gaseous HNiPr2, name: diisopropylamine
functional: ωB97M-V without VV10//ωB97X-D3(BJ)
dipole moment: 0.89 D
mean static electronic polarizability: 13.0 Å³

gaseous cyclo[CH(CH2CH3)CH2CH2CH2CH2CH2], p = 10 Pa, p(N2) = 100 Pa
functional: unimolecular rate theory on PBE0-D3(BJ)
remark: the same calculation in ωB97M-V missed its lab check on main-group rates; faster routes may be missing
log10 of an upper bound on the total one-step unimolecular decomposition rate in s⁻¹ (100 °C): -27.9
log10 of an upper bound on the total one-step unimolecular decomposition rate in s⁻¹ (200 °C): -17.6
log10 of an upper bound on the total one-step unimolecular decomposition rate in s⁻¹ (300 °C): -10.9
log10 of an upper bound on the total one-step unimolecular decomposition rate in s⁻¹ (400 °C): -6.2
temperature at which an upper bound on the total one-step unimolecular decomposition rate reaches 0.01 s⁻¹: 525 °C

W5Si3 (No. 140), silicon atoms randomly occupying tungsten lattice sites, 6.2 defects per 100 lattice sites, i.e. 10% of the W sublattice
functional: DFT (PBEsol)
shortest distance from Si to the nearest Si: 2.34 Å
shortest distance from Si to the nearest W: 2.35 Å
shortest distance from W to the nearest W: 2.43 Å

hexagonal La2O3 (No. 164), missing O atom complexed with H in an interstitial position, charge -2, spin 3/2, on the O site with 4 La at a mean 2.39 Å, about C3v symmetry, nucleus: O with 6 La at 2.68 to 2.83 Å, 6.52 Å from the atom with the most spin, mean of 3 alike
functional: r2SCAN on HSE06 geometries
remark: the ground state is unsure
quadrupole coupling eQVzz/h of ¹⁷O: 0.52 MHz
net spin on the atom (in its Voronoi cell): 0.010 electrons

alpha-NbPd3
functional: hybrid DFT (HSE06)
remark: not checked against measurements
Fermi surface area summed over both spins: 20.8 Å⁻²
mean Fermi velocity: 6.89 ×10⁵ m/s
density of states at the Fermi level: 0.319 states/(eV atom)

transformation of HF plus Si(NH2)2(NHSiH3)2 into NH3 plus SiF(NH2)(NHSiH3)2 under aqueous conditions, 1 M in pure H2O, no dissociation, no explicit solvent waters
functional: LC-ωPBE-D3(BJ)/SMD//B3LYP-D4
remark: checked against only a few measurements; the continuum hydrates HF too weakly
Gibbs energy of reaction at 25 °C: -90.0 kJ/mol

amorphous Al2O3 surface with an OH density of 7.2 nm⁻², bis(ethylcyclopentadienyl)ruthenium adsorbed on a full inhibitor layer of ethanol (bound by EtOH + OH* → C2H5O* + H2O; 5.4 per nm²), less one molecule per cell,, 1.11 nm² supercell
functional: transition-state theory on HSE06-D3(BJ)//r2SCAN+rVV10
remark: not checked against measurements; one patch of a glass that a learned potential made; the slab has a lower form; with estimated vibrations
Arrhenius activation energy of molecular desorption (250 °C): 0.79 eV
log10 of the rate constant of molecular desorption in s⁻¹ (150 °C): 8.8
log10 of the rate constant of molecular desorption in s⁻¹ (250 °C): 10.6
log10 of the rate constant of molecular desorption in s⁻¹ (350 °C): 11.8

amorphous InGaZnO4, Ga atom (bonded to 4 O; 3.58 Å from the defect) at an O vacancy holding one H (charge +1; as H on metal; the missing O was bonded to 1 In, 1 Ga and 2 Zn; nearest metals Zn at 2.1 Å, Ga at 2.1 Å, In at 2.1 Å, Zn at 2.3 Å and Zn at 3.3 Å)
functional: DFT (r2SCAN)
remark: not checked against measurements; a learned potential made the glass; without the cell's charged background, about 0.2 eV higher per unit of positive charge; with the core hole its sign may differ
initial-state Ga 1s binding-energy shift (relative to its element's mean in the defect-free film): 0.16 eV
initial-state Ga 1s binding-energy shift (relative to the same atom without the defect): -0.05 eV

aqueous deprotonation with ligand loss [Mn(OH)(H2O)5]⁺ → [Mn(OH)2(H2O)3] + H2O + H⁺
functional: ωB97M-V/SMD//B3LYP-D4 with no outer waters and a literature proton hydration energy
remark: this method missed its lab check; the method's mean absolute error on like measurements is 4.1 log units
pKa at 25 °C: 10.5
standard Gibbs energy of reaction at 25 °C: 60.0 kJ/mol

the fcc Rh(111) / 15 atomic planes of N-terminated rock-salt TiN(111) / fcc Rh(111) junction, listed from the bottom up, matched at 9:7:9 surface cells, strained by up to 1.2%, each crystal's close-packed rows turned from the last one's by 19° then 19°, the two leads twinned
functional: DFT (r2SCAN)
remark: an idealized interface
interlayer spacing (between the TiN and the upper Rh): 1.88 Å
shortest N-Rh distance (between the TiN and the upper Rh): 1.99 Å
shortest Ti-Rh distance (between the TiN and the upper Rh): 2.91 Å

gas-phase reaction SnH3Me → SnH2 + CH4
functional: CCSD(T)//PBE0-D3(BJ)
remark: not checked against measurements
activation enthalpy at 298 K (one step): 224.5 kJ/mol

Ge (No. 227), tensile loading in the [110] direction, uniaxial stress state
functional: DFT (r2SCAN)
remark: this method missed its lab check
ideal tensile strength (first peak of the true stress): 13.4 GPa
ratio of the ideal strength to the Young's modulus: 0.099